Computed values

Compound	Space group	Method	Formation energy [eV/atom]	lab value
LuZnFeO₄	C2/m	HSE06 hybrid DFT	-2.38	-
Zn₂GeS₄	Pmn2₁	r2SCAN meta-GGA	-0.72	-
thortveitite-type Mn₂P₂O₇	C2/m	r²SCAN+U	-2.46	-
CaAuBi	P6₃mc	r2SCAN meta-GGA	-0.77	-
Cs₂Li₂GeO₄	Ibam	r2SCAN meta-GGA	-1.93	-
CuGaGeS₄	I4̄	r²SCAN+rVV10	-0.58	-
FeCo₅Ga₄	R3̄m	r2SCAN meta-GGA	-0.20	-
thortveitite-type Mg₂As₂O₇	C2/m	r2SCAN meta-GGA	-2.05	-
Ca₃Hf₂O₇	Cmcm	r2SCAN meta-GGA	-3.53	-
RbCu₂S₃	C2/m	r²SCANh	-0.47	-
Rh₂Sn₅	C2/c	r2SCAN meta-GGA	-0.26	-
Mn5Si3-type Zr₅Si₃	-	r2SCAN meta-GGA	-0.87	formation enthalpy = -613 kJ/mol
Pr₂CuFeO₆	P2₁/c	r²SCAN+U	-2.50	-
CsAlO₂	Fd3̄m	r2SCAN meta-GGA	-2.79	-
CaCu₃Sn₄O₁₂	Im3̄	r²SCAN+U+rVV10	-1.78	-
BaGe₆N₈	Imm2	r2SCAN meta-GGA	-0.36	-